Relaxed structures from a DFT study of Ge substituting for Al at the (211) twin boundary in θ-CuAl2

They can include metastable forms and reference structures, such as a clean host or a free molecule. Learned potentials proposed many of the starting structures, and made any amorphous part.

A periodic cell (Al95Cu48Ge), relaxed in r2SCAN with the first 24 atoms held:
144
Lattice="6.8402 -4.8015 0 1.689 9.603 0 0 0 28.1067" pbc="T T T"
Cu 1.464 2.077 0.713
Cu 2.308 6.878 0.713
Al 4.456 -0.753 1.02
Al 5.3 4.048 1.02
Al 5.98 -3.622 1.318
Al 6.825 1.18 1.318
Al 1.536 -0.371 1.495
Al 2.381 4.43 1.495
Al 3.8 1.877 1.702
Al 4.644 6.678 1.702
Cu 6.787 -1.255 1.821
Cu 7.631 3.546 1.821
Cu 1.587 2.341 26.371
Cu 2.431 7.142 26.371
Al 5.429 0.671 26.752
Al 6.273 5.473 26.752
Al 0.71 0.084 27.033
Al 1.554 4.885 27.033
Al 2.979 -1.721 27.088
Al 3.823 3.08 27.088
Al 6.177 -1.979 27.387
Al 7.022 2.823 27.387
Cu 3.087 0.707 27.653
Cu 3.932 5.509 27.653
Cu 5.323 0.289 3.058
Cu 6.168 5.09 3.058
Al 1.45 2.046 3.264
Al 2.297 6.847 3.265
Al 5.309 -2.196 3.708
Al 3 -0.583 3.678
Al 6.153 2.605 3.711
Al 3.844 4.219 3.678
Al 7.631 -0.099 4.011
Al 8.477 4.705 4.009
Cu 3.801 1.747 4.242
Cu 4.646 6.549 4.24
Cu 2.288 3.201 5.404
Cu 3.133 8.002 5.405
Al 5.293 0.21 5.612
Al 6.138 5.012 5.611
Al 6.792 -2.45 5.933
Al 7.637 2.352 5.934
Al 2.305 0.734 6.062
Al 3.148 5.535 6.058
Al 3.803 -1.908 6.351
Al 4.645 2.894 6.352
Cu 7.636 -0.125 6.565
Cu 8.481 4.678 6.562
Cu 5.292 -3.456 7.733
Cu 6.137 1.346 7.734
Al 2.284 3.126 7.961
Al 3.128 7.928 7.958
Al 3.791 0.486 8.296
Al 4.631 5.288 8.29
Al 6.124 -1.132 8.354
Al 6.962 3.673 8.351
Al 0.798 0.996 8.698
Al 1.645 5.793 8.699
Cu 3.783 -1.984 8.9
Cu 4.625 2.82 8.897
Cu 2.287 -0.545 10.098
Cu 3.136 4.26 10.108
Al 5.281 -3.504 10.269
Al 6.129 1.299 10.264
Al 1.644 8.192 10.541
Al 0.795 3.391 10.553
Al 3.152 1.788 10.738
Al 4.013 6.581 10.745
Al 4.623 -0.801 11.019
Al 5.471 3.995 11.023
Cu 0.792 0.905 11.261
Cu 1.638 5.704 11.258
Cu 6.103 -2.346 12.315
Cu 6.973 2.47 12.306
Al 2.239 -0.717 12.66
Al 3.113 4.127 12.693
Al 4.745 1.71 12.937
Al 6.981 -0.078 12.986
Al 7.843 4.71 12.993
Al 5.553 6.505 13.025
Al 1.512 1.996 13.327
Al 2.35 6.76 13.358
Cu 4.599 -0.723 13.564
Cu 5.444 4.075 13.601
Cu 6.224 -2.063 14.764
Cu 7.026 2.682 14.769
Ge 3.223 0.775 14.952
Al 4.085 5.541 15.076
Al 1.689 3.653 15.384
Al 2.483 8.423 15.405
Al 6.985 5.176 15.537
Al 6.192 0.361 15.586
Al 3.884 -1.869 15.737
Al 4.695 2.866 15.755
Cu 0.889 1.275 15.887
Cu 1.759 6.069 15.891
Cu 2.39 -0.246 17.068
Cu 3.218 4.51 17.113
Al 6.231 -2.021 17.315
Al 7.084 2.769 17.32
Al 5.54 5.391 17.729
Al 3.24 7.019 17.746
Al 4.708 0.597 17.765
Al 2.36 2.22 17.809
Al 0.069 0.112 18.06
Al 0.915 4.907 18.082
Cu 3.886 -1.727 18.276
Cu 4.737 3.056 18.292
Cu 5.403 -3.186 19.449
Cu 6.265 1.619 19.474
Al 2.402 -0.194 19.653
Al 3.251 4.599 19.674
Al 0.892 2.469 20.017
Al 1.763 7.268 19.983
Al 5.396 -0.724 20.119
Al 6.239 4.082 20.113
Al 3.901 1.916 20.416
Al 4.74 6.727 20.4
Cu 0.063 0.136 20.613
Cu 0.912 4.942 20.633
Cu 2.412 3.466 21.798
Cu 3.253 8.267 21.788
Al 5.411 -3.119 22.012
Al 6.261 1.683 22.028
Al 3.911 -0.485 22.356
Al 1.574 1.137 22.409
Al 4.759 4.316 22.355
Al 2.423 5.94 22.413
Al 6.903 -0.991 22.76
Al 7.747 3.817 22.753
Cu 3.915 1.983 22.961
Cu 4.759 6.787 22.956
Cu 5.403 0.542 24.17
Cu 6.248 5.346 24.167
Al 2.416 3.507 24.328
Al 3.26 8.308 24.324
Al 6.897 -3.388 24.604
Al 7.741 1.412 24.609
Al 4.526 -1.786 24.814
Al 5.372 3.017 24.815
Al 3.072 0.808 25.088
Al 3.918 5.612 25.086
Cu 6.906 -0.908 25.313
Cu 7.752 3.895 25.31

A periodic cell (Al95Cu48Ge), relaxed in r2SCAN with the first 24 atoms held:
144
Lattice="6.8402 -4.8015 0 1.689 9.603 0 0 0 28.1067" pbc="T T T"
Cu 1.464 2.077 0.713
Cu 2.308 6.878 0.713
Al 4.456 -0.753 1.02
Al 5.3 4.048 1.02
Al 5.98 -3.622 1.318
Al 6.825 1.18 1.318
Al 1.536 -0.371 1.495
Al 2.381 4.43 1.495
Al 3.8 1.877 1.702
Al 4.644 6.678 1.702
Cu 6.787 -1.255 1.821
Cu 7.631 3.546 1.821
Cu 1.587 2.341 26.371
Cu 2.431 7.142 26.371
Al 5.429 0.671 26.752
Al 6.273 5.473 26.752
Al 0.71 0.084 27.033
Al 1.554 4.885 27.033
Al 2.979 -1.721 27.088
Al 3.823 3.08 27.088
Al 6.177 -1.979 27.387
Al 7.022 2.823 27.387
Cu 3.087 0.707 27.653
Cu 3.932 5.509 27.653
Cu 5.327 0.292 3.057
Cu 6.172 5.094 3.058
Al 1.456 2.052 3.265
Al 2.302 6.855 3.268
Al 5.314 -2.192 3.711
Al 3.004 -0.575 3.676
Al 6.159 2.609 3.709
Al 3.851 4.229 3.676
Al 7.638 -0.091 4.005
Al 8.482 4.71 4.01
Cu 3.808 1.755 4.239
Cu 4.653 6.559 4.242
Cu 2.299 3.212 5.403
Cu 3.145 8.016 5.41
Al 5.304 0.22 5.612
Al 6.153 5.03 5.616
Al 6.801 -2.433 5.932
Al 7.651 2.371 5.928
Al 2.317 0.746 6.06
Al 3.163 5.549 6.06
Al 4.661 2.908 6.341
Al 3.812 -1.897 6.361
Cu 7.653 -0.105 6.556
Cu 8.496 4.696 6.567
Cu 5.312 -3.436 7.743
Cu 6.155 1.369 7.722
Al 2.303 3.147 7.953
Al 3.146 7.957 7.976
Al 6.123 -1.104 8.332
Al 3.806 0.503 8.286
Al 4.651 5.317 8.289
Al 6.99 3.695 8.356
Al 0.821 1.018 8.71
Al 1.658 5.818 8.687
Cu 3.799 -1.962 8.921
Cu 4.651 2.848 8.883
Cu 2.307 -0.514 10.129
Cu 3.154 4.282 10.099
Al 5.316 -3.472 10.284
Al 6.135 1.315 10.253
Al 0.799 3.423 10.507
Al 1.665 8.224 10.562
Al 3.207 1.808 10.706
Al 4.039 6.606 10.771
Al 4.642 -0.783 11.042
Al 5.491 4.02 11.013
Cu 1.645 5.721 11.243
Cu 0.826 0.948 11.293
Cu 6.153 -2.306 12.335
Cu 6.957 2.486 12.291
Al 2.255 -0.694 12.707
Al 3.108 4.131 12.651
Al 6.946 -0.008 12.957
Al 4.736 1.727 13.016
Al 7.817 4.713 12.982
Al 5.601 6.526 13.054
Al 2.336 6.769 13.333
Ge 1.598 2.056 13.388
Cu 4.592 -0.693 13.602
Cu 5.422 4.092 13.588
Cu 7.028 2.684 14.748
Cu 6.171 -2.112 14.782
Al 3.212 0.758 15.075
Al 4.053 5.541 15.059
Al 2.512 8.407 15.376
Al 6.107 0.364 15.54
Al 1.591 3.604 15.494
Al 6.955 5.14 15.541
Al 3.855 -1.888 15.757
Al 4.703 2.92 15.755
Cu 0.845 1.224 15.921
Cu 1.723 6.043 15.864
Cu 2.339 -0.303 17.108
Cu 3.194 4.51 17.115
Al 6.211 -2.053 17.335
Al 7.049 2.737 17.308
Al 4.668 0.571 17.737
Al 5.515 5.372 17.736
Al 2.363 2.177 17.773
Al 3.2 6.986 17.765
Al 0.024 0.062 18.084
Al 0.882 4.893 18.077
Cu 3.867 -1.758 18.294
Cu 4.71 3.041 18.297
Cu 5.385 -3.212 19.465
Cu 6.229 1.591 19.464
Al 2.374 -0.223 19.668
Al 3.225 4.583 19.669
Al 0.885 2.437 19.995
Al 1.729 7.243 19.994
Al 5.369 -0.744 20.114
Al 6.214 4.057 20.112
Al 3.874 1.894 20.413
Al 4.721 6.699 20.415
Cu 0.037 0.112 20.631
Cu 0.883 4.915 20.625
Cu 2.389 3.444 21.791
Cu 3.234 8.244 21.794
Al 5.396 -3.133 22.021
Al 6.24 1.666 22.021
Al 3.893 -0.498 22.358
Al 1.562 1.116 22.409
Al 4.739 4.304 22.359
Al 2.404 5.919 22.409
Al 6.887 -1.004 22.762
Al 7.73 3.796 22.762
Cu 3.9 1.972 22.961
Cu 4.745 6.772 22.963
Cu 5.393 0.534 24.17
Cu 6.239 5.335 24.171
Al 2.406 3.501 24.322
Al 3.253 8.305 24.325
Al 6.893 -3.394 24.609
Al 7.733 1.408 24.608
Al 4.52 -1.794 24.814
Al 5.364 3.007 24.815
Al 3.065 0.801 25.09
Al 3.91 5.602 25.09
Cu 6.902 -0.911 25.313
Cu 7.747 3.89 25.312

A periodic cell (Al95Cu48Ge), relaxed in r2SCAN with the first 24 atoms held:
144
Lattice="6.8402 -4.8015 0 1.689 9.603 0 0 0 28.1067" pbc="T T T"
Cu 1.464 2.077 0.713
Cu 2.308 6.878 0.713
Al 4.456 -0.753 1.02
Al 5.3 4.048 1.02
Al 5.98 -3.622 1.318
Al 6.825 1.18 1.318
Al 1.536 -0.371 1.495
Al 2.381 4.43 1.495
Al 3.8 1.877 1.702
Al 4.644 6.678 1.702
Cu 6.787 -1.255 1.821
Cu 7.631 3.546 1.821
Cu 1.587 2.341 26.371
Cu 2.431 7.142 26.371
Al 5.429 0.671 26.752
Al 6.273 5.473 26.752
Al 0.71 0.084 27.033
Al 1.554 4.885 27.033
Al 2.979 -1.721 27.088
Al 3.823 3.08 27.088
Al 6.177 -1.979 27.387
Al 7.022 2.823 27.387
Cu 3.087 0.707 27.653
Cu 3.932 5.509 27.653
Cu 5.319 0.291 3.058
Cu 6.163 5.093 3.057
Al 1.449 2.048 3.264
Al 2.292 6.849 3.264
Al 5.303 -2.193 3.708
Al 2.996 -0.577 3.68
Al 6.148 2.609 3.709
Al 3.84 4.224 3.68
Al 7.625 -0.094 4.009
Al 8.47 4.71 4.01
Cu 3.795 1.754 4.241
Cu 4.639 6.555 4.24
Cu 2.277 3.208 5.405
Cu 3.122 8.01 5.404
Al 5.282 0.217 5.614
Al 6.126 5.018 5.612
Al 6.78 -2.44 5.937
Al 7.625 2.362 5.938
Al 2.292 0.742 6.057
Al 3.135 5.543 6.057
Al 3.786 -1.899 6.353
Al 4.631 2.903 6.355
Cu 7.623 -0.114 6.563
Cu 8.467 4.688 6.565
Cu 5.273 -3.445 7.733
Cu 6.119 1.357 7.734
Al 2.266 3.141 7.964
Al 3.111 7.941 7.962
Al 3.77 0.501 8.294
Al 4.612 5.303 8.293
Al 6.102 -1.118 8.351
Al 6.947 3.683 8.354
Al 0.779 1.011 8.697
Al 1.625 5.812 8.698
Cu 3.763 -1.969 8.9
Cu 4.607 2.835 8.904
Cu 2.266 -0.526 10.108
Cu 3.113 4.278 10.11
Al 5.257 -3.485 10.27
Al 6.103 1.312 10.266
Al 0.772 3.407 10.552
Al 1.618 8.2 10.553
Al 3.129 1.805 10.74
Al 3.984 6.603 10.746
Al 4.599 -0.789 11.023
Al 5.449 4.008 11.029
Cu 0.756 0.927 11.25
Cu 1.607 5.721 11.259
Cu 6.077 -2.321 12.324
Cu 6.921 2.461 12.326
Al 2.224 -0.656 12.683
Al 3.084 4.153 12.695
Al 6.904 -0.046 12.962
Al 4.66 1.731 13.001
Al 7.797 4.726 12.957
Al 5.527 6.515 13.013
Al 1.473 2.003 13.328
Al 2.343 6.795 13.333
Cu 4.554 -0.716 13.586
Cu 5.44 4.087 13.597
Cu 6.213 -2.058 14.776
Cu 7.085 2.741 14.781
Al 3.2 0.766 15.037
Al 4.065 5.542 15.061
Al 1.76 3.619 15.376
Al 2.561 8.446 15.372
Al 7.006 5.189 15.542
Ge 6.281 0.338 15.624
Al 3.863 -1.904 15.744
Al 4.735 2.929 15.743
Cu 0.901 1.27 15.88
Cu 1.781 6.094 15.917
Cu 2.409 -0.269 17.102
Cu 3.238 4.525 17.129
Al 6.263 -2.065 17.337
Al 7.123 2.82 17.345
Al 4.742 0.583 17.693
Al 5.557 5.389 17.739
Al 2.401 2.204 17.757
Al 3.257 7.017 17.772
Al 0.099 0.12 18.081
Al 0.95 4.888 18.099
Cu 3.925 -1.733 18.283
Cu 4.761 3.041 18.277
Cu 6.275 1.597 19.448
Cu 5.416 -3.199 19.478
Al 2.419 -0.205 19.668
Al 3.28 4.588 19.678
Al 0.921 2.451 19.999
Al 1.771 7.261 19.998
Al 5.418 -0.726 20.099
Al 6.257 4.064 20.111
Al 3.917 1.909 20.406
Al 4.756 6.721 20.406
Cu 0.077 0.129 20.63
Cu 0.927 4.933 20.631
Cu 2.423 3.453 21.792
Cu 3.267 8.26 21.796
Al 5.428 -3.121 22.025
Al 6.268 1.674 22.016
Al 3.929 -0.49 22.342
Al 1.588 1.13 22.413
Al 4.768 4.306 22.351
Al 2.433 5.931 22.413
Al 6.915 -0.992 22.758
Al 7.754 3.805 22.757
Cu 3.925 1.976 22.959
Cu 4.769 6.781 22.956
Cu 5.409 0.537 24.168
Cu 6.251 5.34 24.166
Al 2.425 3.501 24.325
Al 3.266 8.304 24.328
Al 6.902 -3.392 24.605
Al 7.748 1.411 24.605
Al 4.532 -1.79 24.815
Al 5.374 3.013 24.814
Al 3.076 0.805 25.088
Al 3.919 5.607 25.088
Cu 6.912 -0.909 25.31
Cu 7.754 3.893 25.311

A periodic cell (Al95Cu48Ge), relaxed in r2SCAN with the first 24 atoms held:
144
Lattice="6.8402 -4.8015 0 1.689 9.603 0 0 0 28.1067" pbc="T T T"
Cu 1.464 2.077 0.713
Cu 2.308 6.878 0.713
Al 4.456 -0.753 1.02
Al 5.3 4.048 1.02
Al 5.98 -3.622 1.318
Al 6.825 1.18 1.318
Al 1.536 -0.371 1.495
Al 2.381 4.43 1.495
Al 3.8 1.877 1.702
Al 4.644 6.678 1.702
Cu 6.787 -1.255 1.821
Cu 7.631 3.546 1.821
Cu 1.587 2.341 26.371
Cu 2.431 7.142 26.371
Al 5.429 0.671 26.752
Al 6.273 5.473 26.752
Al 0.71 0.084 27.033
Al 1.554 4.885 27.033
Al 2.979 -1.721 27.088
Al 3.823 3.08 27.088
Al 6.177 -1.979 27.387
Al 7.022 2.823 27.387
Cu 3.087 0.707 27.653
Cu 3.932 5.509 27.653
Cu 5.324 0.29 3.058
Cu 6.168 5.09 3.059
Al 1.451 2.047 3.264
Al 2.297 6.848 3.264
Al 5.308 -2.195 3.707
Al 3 -0.581 3.678
Al 6.154 2.606 3.711
Al 3.845 4.22 3.677
Al 7.632 -0.096 4.01
Al 8.477 4.704 4.009
Cu 3.801 1.749 4.24
Cu 4.646 6.551 4.241
Cu 2.288 3.204 5.401
Cu 3.132 8.002 5.406
Al 5.294 0.216 5.613
Al 6.136 5.011 5.613
Al 6.792 -2.446 5.93
Al 7.637 2.355 5.935
Al 2.303 0.738 6.056
Al 3.15 5.536 6.065
Al 3.803 -1.905 6.349
Al 4.642 2.897 6.356
Cu 7.639 -0.121 6.565
Cu 8.482 4.682 6.563
Cu 5.29 -3.454 7.729
Cu 6.137 1.354 7.734
Al 2.286 3.132 7.961
Al 3.129 7.932 7.959
Al 6.11 -1.123 8.333
Al 3.788 0.493 8.284
Al 4.632 5.294 8.303
Al 6.967 3.677 8.354
Al 0.802 1 8.691
Al 1.644 5.801 8.695
Cu 3.783 -1.976 8.895
Cu 4.623 2.83 8.906
Cu 2.293 -0.534 10.103
Cu 3.132 4.265 10.128
Al 5.294 -3.488 10.264
Al 6.11 1.301 10.267
Al 0.775 3.391 10.517
Al 1.647 8.206 10.551
Al 3.172 1.778 10.736
Al 4.021 6.614 10.745
Al 4.621 -0.809 11.03
Al 5.485 4.009 11.014
Cu 1.619 5.725 11.237
Cu 0.803 0.922 11.26
Cu 6.124 -2.333 12.316
Cu 6.95 2.473 12.313
Al 2.261 -0.652 12.695
Ge 3.085 4.12 12.732
Al 6.914 -0.049 12.926
Al 4.714 1.713 13.022
Al 7.827 4.728 12.974
Al 5.577 6.546 13.041
Al 1.543 2.031 13.325
Al 2.371 6.769 13.324
Cu 4.595 -0.704 13.603
Cu 5.442 4.106 13.592
Cu 6.241 -2.064 14.759
Cu 7.08 2.74 14.761
Al 3.235 0.771 15.069
Al 4.106 5.577 15.096
Al 2.566 8.435 15.356
Al 6.15 0.398 15.531
Al 1.645 3.632 15.484
Al 7.01 5.186 15.545
Al 3.913 -1.853 15.765
Al 4.748 2.935 15.766
Cu 0.911 1.264 15.884
Cu 1.765 6.072 15.869
Cu 2.374 -0.277 17.112
Cu 3.227 4.529 17.121
Al 6.25 -2.028 17.326
Al 7.094 2.766 17.316
Al 4.705 0.593 17.729
Al 5.549 5.396 17.734
Al 2.395 2.199 17.785
Al 3.232 7.015 17.766
Al 0.064 0.101 18.071
Al 0.91 4.914 18.07
Cu 3.9 -1.733 18.298
Cu 4.744 3.064 18.3
Cu 5.412 -3.191 19.462
Cu 6.256 1.609 19.465
Al 2.402 -0.203 19.67
Al 3.247 4.598 19.673
Al 0.91 2.455 19.995
Al 1.753 7.259 19.994
Al 5.394 -0.723 20.116
Al 6.24 4.076 20.114
Al 3.9 1.914 20.413
Al 4.743 6.717 20.41
Cu 0.06 0.129 20.625
Cu 0.907 4.93 20.623
Cu 2.408 3.459 21.794
Cu 3.252 8.259 21.793
Al 5.412 -3.123 22.02
Al 6.258 1.678 22.022
Al 3.911 -0.488 22.357
Al 1.577 1.13 22.407
Al 4.755 4.314 22.355
Al 2.42 5.933 22.41
Al 6.901 -0.992 22.759
Al 7.746 3.809 22.758
Cu 3.914 1.983 22.963
Cu 4.758 6.782 22.961
Cu 5.403 0.541 24.17
Cu 6.247 5.343 24.169
Al 2.415 3.506 24.326
Al 3.261 8.308 24.326
Al 6.899 -3.39 24.605
Al 7.742 1.411 24.606
Al 4.527 -1.787 24.814
Al 5.371 3.014 24.817
Al 3.072 0.807 25.089
Al 3.917 5.608 25.089
Cu 6.907 -0.909 25.312
Cu 7.752 3.894 25.311

A periodic cell (Al95Cu48Ge), relaxed in r2SCAN with the first 24 atoms held:
144
Lattice="6.8402 -4.8015 0 1.689 9.603 0 0 0 28.1067" pbc="T T T"
Cu 1.464 2.077 0.713
Cu 2.308 6.878 0.713
Al 4.456 -0.753 1.02
Al 5.3 4.048 1.02
Al 5.98 -3.622 1.318
Al 6.825 1.18 1.318
Al 1.536 -0.371 1.495
Al 2.381 4.43 1.495
Al 3.8 1.877 1.702
Al 4.644 6.678 1.702
Cu 6.787 -1.255 1.821
Cu 7.631 3.546 1.821
Cu 1.587 2.341 26.371
Cu 2.431 7.142 26.371
Al 5.429 0.671 26.752
Al 6.273 5.473 26.752
Al 0.71 0.084 27.033
Al 1.554 4.885 27.033
Al 2.979 -1.721 27.088
Al 3.823 3.08 27.088
Al 6.177 -1.979 27.387
Al 7.022 2.823 27.387
Cu 3.087 0.707 27.653
Cu 3.932 5.509 27.653
Cu 5.323 0.286 3.058
Cu 6.166 5.087 3.057
Al 1.45 2.041 3.262
Al 2.294 6.842 3.263
Al 5.306 -2.2 3.708
Al 2.999 -0.589 3.679
Al 6.151 2.603 3.708
Al 3.842 4.212 3.679
Al 7.632 -0.105 4.01
Al 8.475 4.699 4.007
Cu 3.799 1.74 4.24
Cu 4.641 6.542 4.241
Cu 2.284 3.189 5.403
Cu 3.129 7.994 5.405
Al 5.29 0.199 5.609
Al 6.131 4.998 5.609
Al 6.788 -2.459 5.932
Al 7.633 2.34 5.932
Al 2.3 0.726 6.063
Al 3.143 5.523 6.058
Al 3.796 -1.917 6.349
Al 4.638 2.882 6.355
Cu 7.633 -0.138 6.563
Cu 8.475 4.667 6.56
Cu 5.282 -3.471 7.725
Cu 6.131 1.333 7.724
Al 2.279 3.111 7.962
Al 3.112 7.912 7.958
Al 6.115 -1.148 8.349
Al 3.785 0.469 8.292
Al 6.961 3.658 8.349
Al 4.621 5.267 8.292
Al 0.792 0.982 8.694
Al 1.641 5.774 8.697
Cu 3.764 -2.003 8.887
Cu 4.623 2.801 8.908
Cu 2.274 -0.563 10.103
Cu 3.124 4.234 10.125
Al 6.123 1.26 10.243
Al 5.285 -3.506 10.255
Al 0.781 3.366 10.563
Al 1.616 8.163 10.559
Al 3.136 1.76 10.718
Al 3.976 6.572 10.738
Al 4.615 -0.86 10.997
Al 5.475 4.021 11.005
Cu 0.779 0.884 11.264
Cu 1.603 5.693 11.257
Cu 6.076 -2.375 12.332
Cu 6.896 2.423 12.335
Al 2.217 -0.722 12.688
Al 3.076 4.144 12.697
Ge 4.647 1.637 12.853
Al 7.78 4.682 12.948
Al 6.973 -0.122 12.983
Al 5.521 6.491 12.991
Al 1.454 1.958 13.355
Al 2.309 6.759 13.356
Cu 4.575 -0.733 13.574
Cu 5.413 4.047 13.589
Cu 6.258 -1.994 14.781
Cu 7.125 2.809 14.801
Al 3.278 0.8 15.037
Al 4.101 5.559 15.067
Al 1.783 3.661 15.344
Al 2.602 8.479 15.348
Al 7.043 5.237 15.54
Al 6.228 0.425 15.588
Al 3.899 -1.854 15.741
Al 4.783 2.946 15.793
Cu 0.943 1.316 15.881
Cu 1.793 6.11 15.896
Cu 2.4 -0.243 17.104
Cu 3.243 4.555 17.129
Al 6.26 -1.997 17.322
Al 7.125 2.812 17.349
Al 4.705 0.627 17.739
Al 5.568 5.416 17.728
Al 2.41 2.24 17.762
Al 3.255 7.047 17.769
Al 0.093 0.15 18.064
Al 0.93 4.938 18.07
Cu 3.911 -1.711 18.288
Cu 4.76 3.093 18.315
Cu 5.422 -3.164 19.462
Cu 6.266 1.632 19.473
Al 2.414 -0.181 19.667
Al 3.261 4.622 19.681
Al 0.92 2.478 19.988
Al 1.762 7.28 19.995
Al 5.4 -0.701 20.117
Al 6.253 4.101 20.12
Al 3.909 1.935 20.415
Al 4.755 6.745 20.408
Cu 0.073 0.154 20.621
Cu 0.914 4.949 20.623
Cu 2.412 3.475 21.794
Cu 3.258 8.278 21.793
Al 5.419 -3.106 22.022
Al 6.265 1.693 22.028
Al 3.915 -0.476 22.357
Al 1.58 1.148 22.412
Al 4.759 4.326 22.357
Al 2.423 5.951 22.41
Al 6.906 -0.976 22.759
Al 7.752 3.825 22.756
Cu 3.918 1.994 22.962
Cu 4.762 6.795 22.96
Cu 5.405 0.55 24.171
Cu 6.25 5.351 24.169
Al 2.415 3.513 24.329
Al 3.261 8.313 24.328
Al 6.898 -3.384 24.606
Al 7.744 1.416 24.605
Al 4.529 -1.779 24.815
Al 5.372 3.022 24.817
Al 3.074 0.813 25.087
Al 3.918 5.615 25.087
Cu 6.907 -0.904 25.314
Cu 7.752 3.897 25.312

A periodic cell (Al95Cu48Ge), relaxed in r2SCAN with the first 24 atoms held:
144
Lattice="6.8402 -4.8015 0 1.689 9.603 0 0 0 28.1067" pbc="T T T"
Cu 1.464 2.077 0.713
Cu 2.308 6.878 0.713
Al 4.456 -0.753 1.02
Al 5.3 4.048 1.02
Al 5.98 -3.622 1.318
Al 6.825 1.18 1.318
Al 1.536 -0.371 1.495
Al 2.381 4.43 1.495
Al 3.8 1.877 1.702
Al 4.644 6.678 1.702
Cu 6.787 -1.255 1.821
Cu 7.631 3.546 1.821
Cu 1.587 2.341 26.371
Cu 2.431 7.142 26.371
Al 5.429 0.671 26.752
Al 6.273 5.473 26.752
Al 0.71 0.084 27.033
Al 1.554 4.885 27.033
Al 2.979 -1.721 27.088
Al 3.823 3.08 27.088
Al 6.177 -1.979 27.387
Al 7.022 2.823 27.387
Cu 3.087 0.707 27.653
Cu 3.932 5.509 27.653
Cu 5.322 0.289 3.057
Cu 6.167 5.09 3.058
Al 1.451 2.047 3.263
Al 2.296 6.848 3.265
Al 5.307 -2.195 3.709
Al 2.999 -0.582 3.678
Al 6.151 2.606 3.709
Al 3.843 4.221 3.676
Al 7.63 -0.097 4.008
Al 8.475 4.705 4.01
Cu 3.799 1.749 4.24
Cu 4.644 6.551 4.24
Cu 2.284 3.203 5.402
Cu 3.131 8.005 5.406
Al 5.289 0.209 5.611
Al 6.135 5.016 5.614
Al 6.787 -2.446 5.935
Al 7.634 2.355 5.934
Al 2.298 0.737 6.057
Al 3.145 5.539 6.056
Al 4.642 2.895 6.347
Al 3.798 -1.909 6.355
Cu 7.633 -0.122 6.563
Cu 8.476 4.681 6.565
Cu 5.288 -3.453 7.74
Cu 6.133 1.347 7.73
Al 2.279 3.13 7.957
Al 3.124 7.932 7.96
Al 3.782 0.485 8.284
Al 4.628 5.295 8.289
Al 6.119 -1.127 8.354
Al 6.961 3.673 8.353
Al 0.793 0.997 8.702
Al 1.64 5.8 8.694
Cu 3.78 -1.979 8.907
Cu 4.622 2.825 8.886
Cu 2.278 -0.549 10.107
Cu 3.133 4.271 10.099
Al 5.274 -3.501 10.278
Al 6.127 1.302 10.258
Al 0.785 3.396 10.554
Al 1.634 8.188 10.551
Al 3.112 1.793 10.673
Al 4.013 6.589 10.764
Al 4.618 -0.802 11.032
Al 5.469 3.986 11.013
Cu 0.778 0.906 11.261
Cu 1.633 5.711 11.256
Cu 6.096 -2.342 12.326
Cu 6.949 2.449 12.328
Al 2.265 -0.663 12.693
Al 3.098 4.125 12.673
Al 4.683 1.672 12.846
Al 6.996 -0.094 12.983
Al 7.811 4.718 12.972
Al 5.551 6.53 13.049
Al 1.511 1.98 13.339
Al 2.37 6.776 13.339
Cu 4.608 -0.682 13.608
Cu 5.434 4.069 13.572
Cu 6.244 -2.052 14.769
Cu 7.127 2.788 14.773
Al 3.294 0.822 15.08
Al 4.106 5.538 15.08
Al 1.71 3.661 15.373
Al 2.593 8.465 15.358
Al 6.196 0.375 15.563
Al 7.062 5.238 15.559
Ge 4.766 2.887 15.709
Al 3.903 -1.854 15.756
Cu 0.96 1.304 15.882
Cu 1.782 6.091 15.881
Cu 2.402 -0.252 17.108
Cu 3.218 4.543 17.129
Al 6.253 -2.027 17.326
Al 7.111 2.799 17.319
Al 5.56 5.419 17.738
Al 4.713 0.579 17.758
Al 2.367 2.222 17.811
Al 3.248 7.033 17.761
Al 0.09 0.129 18.074
Al 0.906 4.925 18.067
Cu 3.904 -1.731 18.302
Cu 4.745 3.073 18.271
Cu 5.414 -3.186 19.475
Cu 6.259 1.627 19.456
Al 2.411 -0.196 19.677
Al 3.255 4.606 19.671
Al 0.897 2.464 20.02
Al 1.761 7.264 19.99
Al 5.403 -0.719 20.126
Al 6.241 4.082 20.108
Al 3.905 1.923 20.407
Al 4.748 6.723 20.416
Cu 0.063 0.129 20.627
Cu 0.911 4.945 20.62
Cu 2.413 3.464 21.788
Cu 3.257 8.265 21.794
Al 5.418 -3.12 22.027
Al 6.256 1.685 22.016
Al 3.915 -0.485 22.359
Al 1.577 1.137 22.412
Al 4.757 4.315 22.352
Al 2.423 5.936 22.408
Al 6.904 -0.984 22.756
Al 7.747 3.811 22.76
Cu 3.914 1.984 22.963
Cu 4.76 6.785 22.962
Cu 5.405 0.544 24.17
Cu 6.248 5.343 24.171
Al 2.415 3.507 24.324
Al 3.262 8.307 24.328
Al 6.897 -3.389 24.608
Al 7.745 1.413 24.605
Al 4.528 -1.786 24.816
Al 5.372 3.015 24.816
Al 3.073 0.808 25.089
Al 3.917 5.61 25.088
Cu 6.908 -0.907 25.311
Cu 7.753 3.893 25.311
